Calculations on Hf<sub>6</sub>CN<sub>3</sub> (Pm) (-1.5% biaxial strain in the (100) plane) with PET-OMAD-S (machine-learned potential) yield a cell volume per atom of 13.5 A^3/atom.

Calculations on Cu<sub>3</sub>Fe (P4/mmm) with DFT-PBE yield a length of lattice vector a of 2.541 angstrom, a cell length c of 7.376 angstrom, a theoretical density of 8.596 g/cc and an average nearest-neighbour interatomic distance of 2.541 angstrom.

Calculations on GeSiN<sub>2</sub>O (P2<sub>1</sub>) (+1% uniaxial strain along [010]) with PET-OMAD-S (machine-learned potential) yield a cell volume per atom of 13.0 A^3/atom.

Calculations on MoWO<sub>6</sub> (P4mm) (at 1.5 GPa) with DFT-PBE (remark: without LO-TO splitting) yield a highest optical phonon frequency at Γ of 995 cm⁻¹.

Calculations on corundum V<sub>2</sub>O<sub>3</sub> (R-3c) (-2.4% uniaxial strain along [0001]) with MACE-MPA-0 (machine-learned potential) (remark: doubtful: it relaxed to a cell whose proportions differ from the given one's by over 8%) yield an E<sub>strained</sub> − E<sub>unstrained</sub> of 2.736 meV per atom and a σ (uniaxial, tension positive) of -3.272 GPa.

With DFT-PBE, we obtain for TiO2 (P3121) a VRH shear modulus G of 14.81 GPa, an E<sub>VRH</sub> of 41.47 GPa, an elastic stiffness constant C<sub>11</sub> of 91.97 GPa, an elastic stiffness constant C<sub>12</sub> of 52.04 GPa and an elastic stiffness constant C<sub>13</sub> of 60.37 GPa. When TiO2 (phase not stated) is measured, the shear modulus is 111 GPa and the Young's modulus is 282 GPa.

Calculations on Nb<sub>2</sub>S<sub>5</sub> (Pbam) with DFT (LDA) (remark: doubtful: the gap is so narrow that the bands may be inverted) yield a direction-averaged hole mass m<sub>h</sub> (harmonic mean) of 0.592 mₑ.

With PET-OMat-S (machine-learned potential), we obtain for TiScN<sub>2</sub> (P4/mmm) (at 15 GPa) (remark: without LO-TO splitting) a highest optical phonon frequency at Γ of 642 cm⁻¹.